## triclinic ordered P2Se0.75S0.25 in #1
vdW-DF3-opt1 results
remark: doubtful: it includes the strain energy of another functional's geometry
enthalpy of formation: 0.00 eV per atom

## tetragonal ordered In0.25Ga0.5Al0.25Sb in #82
PBEsol results
enthalpy of formation: -0.10 eV per atom